Computed values

anisotropic Eliashberg theory in PBEsol run on hexagonal BeScSi (P63/mmc, #194) finished: critical temperature within the anisotropic Migdal–Eliashberg formalism = 0.2 K
r²SCAN run on orthorhombic LuCsF4 (Cmcm, #63) finished: crystallographic density Dx = 5.00 g/cm3, energy relative to the most stable decomposition products = 27 meV/atom, cohesive energy of the solid = 5.33 eV atom⁻¹
HSE run on La3ONSe2 (C2/m) finished: cell volume per atom = 24 A^3/atom
r²SCAN run on rhombohedral LaBa2SbO6 (R-3, #148) finished: r2SCAN (∂p/∂T)_V at 300 K = 3.16 MPa/K, r2SCAN magnitude of the isochore slope ∂p/∂T at T = 300 K = 3.16 MPa/K
r²SCAN run on PbScO2F (P4/mmm) finished: calculated bandgap energy = 2.0 eV
r2SCAN+rVV10 run on BaNi2P4 (I4/mmm) finished: cell volume per atom = 17 A^3/atom
r2SCAN with independent particles and HSE06's gap run on Rb4MgMoN4 (I222) finished: ε∞ (IPA) = 4.32, Abbe value = 12.8, spread in the absorption edge across light polarizations = 0.62 eV, theoretical maximum solar cell efficiency for a film 500 nm thick = 3.5 %, α(589 nm) = 0.00 per μm
r²SCAN run on rhombohedral Be7Os2LiSi2 (R3m, #160) finished: crystallographic density Dx = 7.37 g/cm3, cohesive energy of the solid = 4.80 eV atom⁻¹, DOS at the Fermi level = 0.323 per eV per atom